DFT results

low-density a-InGaZnO4 (ρ = 5.24 g/cm³), O atom (bonded to 1 In, 1 Ga and 2 Zn; 3.42 Å from the defect) at an O vacancy holding one H (charge -1; as H on metal; the missing O was bonded to 1 Ga and 2 Zn; nearest metals Zn at 1.6 Å, Ga at 1.7 Å, Zn at 2.1 Å, Zn at 2.8 Å and Zn at 3.7 Å)
functional: LAK on r²SCAN geometries
remark: such values missed their lab check; a learned potential made the glass; it may ionize in a larger cell; metals trap two of the electrons, and in HSE06 such forms are almost never as stable as charge +1
¹⁷O quadrupole coupling constant (C_Q): 0.74 MHz